Computed values

When Na2Sc2TiSn3O12 (R3) is calculated with DFT-HSE06 (remark: doubtful: it includes the strain energy of another functional's geometry), the mixing enthalpy with respect to R3 NaScTi2O6 and R3 NaScSn2O6 is 2.927 meV atom⁻¹. When NaScTiSnO6 (R3, rhombohedral) is calculated with DFT-r2SCAN, the mixing enthalpy with respect to R3 NaScTi2O6 and R3 NaScSn2O6 is -2.251 meV atom⁻¹.